Sr2FeTaO6(010) surface in No. 14, 8.4 Å thick by r2SCAN+rVV10 (remark: not the ground state) → ionization energy 5.25 eV